Compound, Space group, Method, Result
ScMnCoC2, "I-4m2, no. 119", DFT-r2SCAN, "electrons per atom (filled shells, C 2p) 3.3; band centre from the Fermi level (filled shells, C 2p) -4.95 eV"
Gd2ReC2, "Pnma, no. 62", DFT-r2SCAN, "electrons per atom (filled shells, Gd 5d) 2.0; electrons per atom (filled shells, Gd 4f) 7.0; band centre from the Fermi level (filled shells, Gd 4f) -4.85 eV; electrons per atom (filled shells, Re 5d) 5.7; band centre from the Fermi level (filled shells, Re 5d) -3.25 eV; electrons per atom (filled shells, C 2p) 3.2"
Sr2RhPdH6, "I4/mmm, no. 139", DFT-r2SCAN, "electrons per atom (filled shells, Rh 4d) 8.5; band centre from the Fermi level (filled shells, Rh 4d) -3.35 eV; electrons per atom (filled shells, Pd 4d) 9.5; band centre from the Fermi level (filled shells, Pd 4d) -3.12 eV; electrons per atom (filled shells, H 1s) 1.3; band centre from the Fermi level (filled shells, H 1s) -5.81 eV"
C8H7IO4, "Fdd2, no. 43", r2SCAN+rVV10, "electrons per atom (filled shells, C 2p) 2.5; band centre from the valence band top (filled shells, C 2p) -5.67 eV; electrons per atom (filled shells, H 1s) 0.7; band centre from the valence band top (filled shells, H 1s) -5.87 eV; electrons per atom (filled shells, O 2p) 4.4; band centre from the valence band top (filled shells, O 2p) -4.63 eV"
RhPt, R-3m, DFT-r2SCAN, "electrons per atom (filled shells, Rh 4d) 8.2; band centre from the Fermi level (filled shells, Rh 4d) -2.81 eV; electrons per atom (filled shells, Pt 5d) 8.9; band centre from the Fermi level (filled shells, Pt 5d) -3.87 eV"
Ti2In5, "P4/mbm, no. 127", DFT-r2SCAN, "electrons per atom (filled shells, Ti 3d) 2.9; band centre from the Fermi level (filled shells, Ti 3d) -1.60 eV; electrons per atom (filled shells, In 5s) 1.1; band centre from the Fermi level (filled shells, In 5s) -5.96 eV; electrons per atom (filled shells, In 5p) 2.2; band centre from the Fermi level (filled shells, In 5p) -3.32 eV"
RbFeOsO6, P312, r2SCAN+U, "electrons per atom (filled shells, Rb 4p) 6.0; band centre from the valence band top (filled shells, Rb 4p) -8.63 eV; electrons per atom (filled shells, Fe 3d) 5.6; band centre from the valence band top (filled shells, Fe 3d) -5.58 eV; electrons per atom (filled shells, Os 5d) 4.6; band centre from the valence band top (filled shells, Os 5d) -6.08 eV"
CuAlP2S6, "R3, no. 146", r2SCAN+rVV10, "electrons per atom (filled shells, Cu 3d) 9.7; band centre from the valence band top (filled shells, Cu 3d) -1.30 eV; electrons per atom (filled shells, Al 3p) 1.7; electrons per atom (filled shells, P 3p) 2.9; electrons per atom (filled shells, S 3p) 4.5; band centre from the valence band top (filled shells, S 3p) -2.97 eV"
FePdPtAg, P4mm, DFT-r2SCAN, "electrons per atom (filled shells, Fe 3d) 6.4; band centre from the Fermi level (filled shells, Fe 3d) -3.93 eV; electrons per atom (filled shells, Pd 4d) 9.4; band centre from the Fermi level (filled shells, Pd 4d) -2.95 eV; electrons per atom (filled shells, Pt 5d) 9.1; band centre from the Fermi level (filled shells, Pt 5d) -3.33 eV"
Mg2Pd2Au, "C2/m, no. 12", DFT-r2SCAN, "electrons per atom (filled shells, Pd 4d) 9.6; band centre from the Fermi level (filled shells, Pd 4d) -2.67 eV; electrons per atom (filled shells, Au 5d) 9.8; band centre from the Fermi level (filled shells, Au 5d) -4.90 eV"
Sc2Au4Zn5, "Fmmm, no. 69", DFT-r2SCAN, "electrons per atom (filled shells, Sc 3d) 2.0; band centre from the Fermi level (filled shells, Sc 3d) -1.97 eV; electrons per atom (filled shells, Au 5d) 9.7; band centre from the Fermi level (filled shells, Au 5d) -5.15 eV; electrons per atom (filled shells, Zn 3d) 10; band centre from the Fermi level (filled shells, Zn 3d) -7.62 eV"
CaBiInCl6, "P-31c, no. 163", r2SCAN+rVV10, "electrons per atom (filled shells, Bi 6s) 2.0; band centre from the valence band top (filled shells, Bi 6s) -9.81 eV; electrons per atom (filled shells, Bi 6p) 1.8; electrons per atom (filled shells, In 5s) 2.0; band centre from the valence band top (filled shells, In 5s) -1.76 eV; electrons per atom (filled shells, In 5p) 0.7"
Ba2MnPuSe5, "Cmc21, no. 36", r2SCAN+rVV10, "electrons per atom (filled shells, Ba 5p) 6.0; band centre from the Fermi level (filled shells, Ba 5p) -12.79 eV; electrons per atom (filled shells, Mn 3d) 5.3; band centre from the Fermi level (filled shells, Mn 3d) -3.11 eV; electrons per atom (filled shells, Pu 6d) 2.4; electrons per atom (filled shells, Pu 5f) 5.2"
MgRhCu4, "F-43m, no. 216", DFT-r2SCAN, "electrons per atom (filled shells, Rh 4d) 8.7; band centre from the Fermi level (filled shells, Rh 4d) -1.82 eV; electrons per atom (filled shells, Cu 3d) 9.8; band centre from the Fermi level (filled shells, Cu 3d) -3.07 eV"
Li6OsO6, "R-3, no. 148", DFT-r2SCAN, "electrons per atom (filled shells, Os 5d) 5.1; band centre from the valence band top (filled shells, Os 5d) -5.39 eV; electrons per atom (filled shells, O 2p) 5.1; band centre from the valence band top (filled shells, O 2p) -3.47 eV"
CsSnBrF2, "Cm, no. 8", r2SCAN+rVV10, "electrons per atom (filled shells, Br 4p) 5.6; band centre from the valence band top (filled shells, Br 4p) -1.33 eV; electrons per atom (filled shells, F 2p) 5.7; band centre from the valence band top (filled shells, F 2p) -3.44 eV"
Co2SnP, "Pmmn, no. 59", DFT-r2SCAN, "electrons per atom (filled shells, P 3p) 3.6; band centre from the Fermi level (filled shells, P 3p) -5.39 eV"
Cu4ZnGe, "Cmcm, no. 63", DFT-r2SCAN, "electrons per atom (filled shells, Cu 3d) 9.8; band centre from the Fermi level (filled shells, Cu 3d) -3.38 eV; electrons per atom (filled shells, Zn 3d) 10; band centre from the Fermi level (filled shells, Zn 3d) -7.35 eV; electrons per atom (filled shells, Ge 4s) 1.6; band centre from the Fermi level (filled shells, Ge 4s) -8.97 eV"
BaYbCo4O7, Cc, r2SCAN+U, "electrons per atom (filled shells, Ba 5p) 5.9; band centre from the valence band top (filled shells, Ba 5p) -12.05 eV; electrons per atom (filled shells, Yb 5d) 1.2; band centre from the valence band top (filled shells, Yb 5d) -3.79 eV; electrons per atom (filled shells, Yb 4f) 13.1; band centre from the valence band top (filled shells, Yb 4f) -1.59 eV"
LiInUCl6, "P-31c, no. 163", r2SCAN+U, "electrons per atom (filled shells, Cl 3p) 5.4; band centre from the valence band top (filled shells, Cl 3p) -2.88 eV"
Ba3Mg2Zn4, "C2/m, no. 12", DFT-r2SCAN, "electrons per atom (filled shells, Ba 5p) 6.0; band centre from the Fermi level (filled shells, Ba 5p) -14.11 eV; electrons per atom (filled shells, Zn 3d) 10; band centre from the Fermi level (filled shells, Zn 3d) -7.32 eV"
CaCu2Al2, "I4/mmm, no. 139", DFT-r2SCAN, "electrons per atom (filled shells, Cu 3d) 9.7; band centre from the Fermi level (filled shells, Cu 3d) -3.49 eV; electrons per atom (filled shells, Al 3p) 2.7; band centre from the Fermi level (filled shells, Al 3p) -2.58 eV"
CaHAsO4, "P2/c, no. 13", DFT-r2SCAN, "electrons per atom (filled shells, H 1s) 0.4; band centre from the valence band top (filled shells, H 1s) -6.65 eV; electrons per atom (filled shells, As 4s) 0.5; band centre from the valence band top (filled shells, As 4s) -8.43 eV; electrons per atom (filled shells, As 4p) 1.2; band centre from the valence band top (filled shells, As 4p) -4.62 eV"
ordered Hf1.5Ti0.5CSb, "P3m1, no. 156", DFT-r2SCAN, "electrons per atom (filled shells, Hf 5d) 3.0; electrons per atom (filled shells, Ti 3d) 2.9; band centre from the Fermi level (filled shells, Ti 3d) -2.37 eV; electrons per atom (filled shells, C 2p) 3.4; band centre from the Fermi level (filled shells, C 2p) -3.71 eV; electrons per atom (filled shells, Sb 5s) 1.6"